Calculated properties

B3LYP predicts that MgHCl (P63/mmc) (+1.5% biaxial strain in the (11-20) plane) has a calculated smallest valence-to-conduction band gap at the same k-point of 4.605 eV.
HSE predicts that Be1 Cd3 Mg2 S6 (P3m1, #156) has a calculated smallest valence-to-conduction band gap at the same k-point of 2.634 eV and a hole conductivity effective mass (directional harmonic mean) of 0.578 m_e.
HSE predicts that Rb1 Se2 Yb1 (R-3m, #166) (-0.5% biaxial strain parallel to (0001)) (remark: 4f levels left out) has a calculated smallest valence-to-conduction band gap at the same k-point of 3.568 eV, a total energy per atom referenced to zero strain of 0.396 meV/atom and an average in-plane stress (tensile positive) of -0.443 GPa.
r²SCAN predicts that ordered Ga0.25Sc0.75N (Imm2, #44) has a calculated smallest valence-to-conduction band gap at the same k-point of 1.696 eV.
HSE06+D3 gives carbon disulfide (CS2) (Pa-3, #205) (+1.6% biaxial strain in (001), no Poisson relaxation) a calculated smallest valence-to-conduction band gap at the same k-point of 4.530 eV, a total energy per atom referenced to zero strain of 0.128 meV/atom and an average in-plane stress (tensile positive) of 0.098 GPa.
evGW0@PBEsol predicts that Al1 K1 Te2 (P4_2/m, #84) (+3% biaxial strain in (001), no Poisson relaxation) has a calculated smallest valence-to-conduction band gap at the same k-point of 4.172 eV.
PBEsol0 gives Cd1 Se4 Te2 Zn5 (P31m, #157) (+1.6% biaxial strain in (0001), no Poisson relaxation) a calculated smallest valence-to-conduction band gap at the same k-point of 2.239 eV.
GGA-PBEsol predicts that ordered Ge0.75Si0.25 (C2/m, #12) (under uniaxial strain of +1% in the [100] direction) has a calculated smallest valence-to-conduction band gap at the same k-point of 0.446 eV.